Q: What does r2SCAN give for LaZnAsN [R3m]?
A: The electronic DOS in a window of about ±0.2 eV centered on the Fermi energy is 0.811 states/eV per atom and the ⟨v$_{F}$⟩ is 2.660 10⁵ m/s.

Q: What does PBEsol give for MgLaY (100) [I4mm] (5.6 Å slab)?
A: The electronic DOS in a window of about ±0.2 eV centered on the Fermi energy is 1.435 states/eV per atom.

Task: estimate the PBEsol result for a thin film exposing the (100) face of MoFePtNi (t ≈ 7 Å, outermost Fe atoms replaced with Mn).
Answer: electronic DOS in a window of about ±0.2 eV centered on the Fermi energy 0.974 states/eV per atom, spin polarization around the Fermi energy -12.23 % and maximum spin magnetic moment on a single atom 3.738 Bohr magnetons

Q: What does HSE06 give for Ir$_{3}$Co$_{4}$ (010) [P$\bar{1}$] (10.4 Å slab)?
A: The electronic DOS in a window of about ±0.2 eV centered on the Fermi energy is 0.358 states/eV per atom.

Task: estimate the r2SCAN result for YAuAgIn [F$\bar{4}$3m].
Answer: electronic DOS in a window of about ±0.2 eV centered on the Fermi energy 0.347 states/eV per atom and ⟨v$_{F}$⟩ 7.819 10⁵ m/s

Task: estimate the PBEsol result for Co$_{2}$Ni (001) [I4$_{1}$/amd] (20.7 Å slab).
Answer: electronic DOS in a window of about ±0.2 eV centered on the Fermi energy 1.095 states/eV per atom, spin polarization around the Fermi energy -73.56 % and maximum spin magnetic moment on a single atom 1.909 Bohr magnetons

Task: estimate the r2SCAN+SOC result for ZrTaIr2 [P4/mmm].
Answer: electronic DOS in a window of about ±0.2 eV centered on the Fermi energy 0.721 states/eV per atom and ⟨v$_{F}$⟩ 3.969 10⁵ m/s

Q: What does r2SCAN give for a thin film exposing the (010) face of La$_{2}$AgSi (≈9-Å-thick layer with the outermost Ag substituted by Au, indices in the ordered crystal's lattice basis)?
A: The electronic DOS in a window of about ±0.2 eV centered on the Fermi energy is 1.008 states/eV per atom.

Task: estimate the BLYP result for the (10-10) surface of RuIr3 [R-3m] (7.8 Å film).
Answer: electronic DOS in a window of about ±0.2 eV centered on the Fermi energy 1.266 states/eV per atom

Task: estimate the PBEsol result for LiPdH (110) [P4/mmm] (9.7 Å slab).
Answer: electronic DOS in a window of about ±0.2 eV centered on the Fermi energy 0.181 states/eV per atom

Q: What does TM give for a (100) film of PdAu (about 9 Å thick ({0001} on the underlying hexagonal axes), with Hg for the outermost Au) (remark: doubtful: the cells may differ in a second way, such as a distortion that only some of them made, so their differences needn't come from the stated change)?
A: The electronic DOS in a window of about ±0.2 eV centered on the Fermi energy is 0.563 states/eV per atom.

Q: What does HSE06 give for a thin film exposing the (110) face of MgYAuCu (ca. 7 Å thick) (remark: doubtful)?
A: The electronic DOS in a window of about ±0.2 eV centered on the Fermi energy is 0.415 states/eV per atom.